Within transition-state theory on r2SCAN+rVV10, the reaction O-Al(OMe)2* + H2O → O-Al(OH)(OMe)* + MeOH (co-reactant's ligand exchange; following O-H* + Al(OMe)3 → O-Al(OMe)2* + MeOH; the grafted Al is bonded to one O and two OH of the surface) on α-Al2O3(0001) bearing 15.3 bridging OH per nm² (hydroxylated) (1.37 nm² cell) (remark: this method missed its lab check on barriers; the products lie above the transition state) is found to have a log10 of the gas-surface reaction rate per available site (s⁻¹) at a reactant partial pressure of 1 Torr and 400 °C of 4.7, a lg(k/s⁻¹) for passage over the barrier from the adsorbed state at 100 °C of 8.8, a lg(k/s⁻¹) for passage over the barrier from the adsorbed state at 200 °C of 9.7, a lg(k/s⁻¹) for passage over the barrier from the adsorbed state at 300 °C of 10.2 and a lg(k/s⁻¹) for passage over the barrier from the adsorbed state at 400 °C of 10.6. The reaction OH* + NH3 → NH2* + H2O (surface group's replacement) on OH-terminated α-cristobalite SiO2(101) with 4.9 OH nm⁻² as single silanols (1.63 nm² cell) was studied in transition-state theory on rev-vdW-DF2//r2SCAN+rVV10 (remark: not checked against measurements; a higher saddle may lie on the way), where its log10 of the gas-surface reaction rate per available site (s⁻¹) at a reactant partial pressure of 1 Torr and 100 °C equals -12.0, its log10 of the gas-surface reaction rate per available site (s⁻¹) at a reactant partial pressure of 1 Torr and 200 °C equals -9.1, its log10 of the gas-surface reaction rate per available site (s⁻¹) at a reactant partial pressure of 1 Torr and 300 °C equals -7.3, its log10 of the gas-surface reaction rate per available site (s⁻¹) at a reactant partial pressure of 1 Torr and 400 °C equals -6.0, its lg(k/s⁻¹) for passage over the barrier from the adsorbed state at 100 °C equals -10.6 and its lg(k/s⁻¹) for passage over the barrier from the adsorbed state at 200 °C equals -6.1. The etch step (*Ge)2(*GeF)GeF + HCl(g) → (*Ge)2GeClF + *GeHF (HCl breaking the Ge-Ge dimer bond) on F-Ge(100) surface (2×1, 1 F on each dimer atom) (1.28 nm² cell) was studied in transition-state theory on r2SCAN+rVV10 (remark: this method missed its lab check on barriers), where its log10 of the forward rate per vacant site (s⁻¹) from the gas at a reactant partial pressure of 1 Torr and 25 °C equals -9.7, its log10 of the forward rate per vacant site (s⁻¹) from the gas at a reactant partial pressure of 1 Torr and 250 °C equals -4.1, its log10 of the forward rate per vacant site (s⁻¹) from the gas at a reactant partial pressure of 1 Torr and 600 °C equals -1.0, its log10 of the rate constant in s⁻¹ for passage from the adsorbed state through the TS at 25 °C equals -5.4, its log10 of the rate constant in s⁻¹ for passage from the adsorbed state through the TS at 250 °C equals 2.4 and its log10 of the rate constant in s⁻¹ for passage from the adsorbed state through the TS at 600 °C equals 6.6. Within transition-state theory on HSE06-D3(BJ)//r2SCAN+rVV10, the etch step (*GeCl)(*Si)2SiCl + HCl(g) → (*GeCl)(*Si)SiCl2 + *SiH (HCl breaking the Si-Si back bond) on Si0.5Ge0.5(100)-(2×1):Cl (one Cl per dimer atom) (at the Si that starts bonded to Cl at 2.05, Si at 2.34, Si at 2.36 and Ge at 2.47 Å, whose 2.36 Å bond breaks, 1.22 nm² cell) (remark: r2SCAN+rVV10 missed its lab check on barriers; one random arrangement of the alloy) is found to have a log10 of the forward rate per vacant site (s⁻¹) from the gas at a reactant partial pressure of 1 Torr and 25 °C of -22.8, a log10 of the forward rate per vacant site (s⁻¹) from the gas at a reactant partial pressure of 1 Torr and 250 °C of -11.8, a log10 of the forward rate per vacant site (s⁻¹) from the gas at a reactant partial pressure of 1 Torr and 600 °C of -5.8, a log10 of the rate constant in s⁻¹ for passage from the adsorbed state through the TS at 25 °C of -16.7 and a log10 of the rate constant in s⁻¹ for passage from the adsorbed state through the TS at 250 °C of -4.8. Within transition-state theory on HSE06-D3(BJ)//r2SCAN+rVV10, the etch step (*Si)2(*SiF)Si• + SF4(g) → (*Si)2(*SiF)SiF + SF3(g) (the dangling bond taking F from SF4) on Si(100)-(2×1), with one F on each dimer atom (1.18 nm² cell) (remark: this method missed its lab check on barriers; semilocal DFT tends to lower or remove radicals' barriers) is found to have a log10 of the forward rate per vacant site (s⁻¹) from the gas at a reactant partial pressure of 1 Torr and 25 °C of 0.3, a log10 of the forward rate per vacant site (s⁻¹) from the gas at a reactant partial pressure of 1 Torr and 250 °C of 1.1, a log10 of the forward rate per vacant site (s⁻¹) from the gas at a reactant partial pressure of 1 Torr and 600 °C of 1.8, a log10 of the rate constant in s⁻¹ for passage from the adsorbed state through the TS at 25 °C of 8.4, a log10 of the rate constant in s⁻¹ for passage from the adsorbed state through the TS at 250 °C of 10.6 and a log10 of the rate constant in s⁻¹ for passage from the adsorbed state through the TS at 600 °C of 11.8. The etch step NF3(g) → F (on 1 Ga) + NF2 (on 1 As) (NF3 breaking its N-F bond) on clean GaAs(110) surface (1.35 nm² cell) was studied in transition-state theory on HSE06-D3(BJ)//r2SCAN+rVV10 (remark: not checked against measurements), where its log10 of the forward rate per vacant site (s⁻¹) from the gas at a reactant partial pressure of 1 Torr and 25 °C equals -1.3, its log10 of the forward rate per vacant site (s⁻¹) from the gas at a reactant partial pressure of 1 Torr and 250 °C equals 0.3, its log10 of the forward rate per vacant site (s⁻¹) from the gas at a reactant partial pressure of 1 Torr and 600 °C equals 1.3, its log10 of the rate constant in s⁻¹ for passage from the adsorbed state through the TS at 25 °C equals 6.8 and its log10 of the rate constant in s⁻¹ for passage from the adsorbed state through the TS at 250 °C equals 9.3. The reaction N-SiH2(NMe2)* + NH3 → N-SiH2(NH2)* + HNMe2 (co-reactant's ligand exchange; following N-H* + SiH2(NMe2)2 → N-SiH2(NMe2)* + HNMe2; the grafted Si is bonded to one NH of the surface) on β-Si3N4(0001) slab with 6.0 NH2 and 6.0 NH surface sites per nm² (1.50 nm² cell) was studied in transition-state theory on rev-vdW-DF2//r2SCAN+rVV10 (remark: r2SCAN+rVV10 missed its lab check on barriers), where its log10 of the gas-surface reaction rate per available site (s⁻¹) at a reactant partial pressure of 1 Torr and 100 °C equals -12.0, its log10 of the gas-surface reaction rate per available site (s⁻¹) at a reactant partial pressure of 1 Torr and 200 °C equals -9.0, its log10 of the gas-surface reaction rate per available site (s⁻¹) at a reactant partial pressure of 1 Torr and 300 °C equals -7.0, its log10 of the gas-surface reaction rate per available site (s⁻¹) at a reactant partial pressure of 1 Torr and 400 °C equals -5.6, its lg(k/s⁻¹) for passage over the barrier from the adsorbed state at 100 °C equals -7.3 and its lg(k/s⁻¹) for passage over the barrier from the adsorbed state at 200 °C equals -3.7.